Computed values

According to r2SCAN+rVV10, Im-3m Ta(100) on Fm-3m HfN(100) has an interfacial work of separation of 5.00 J/m², a closest atomic contact across the interface of 2.21 Å and a ΔΦ (Ta relative to HfN) of 2.08 eV.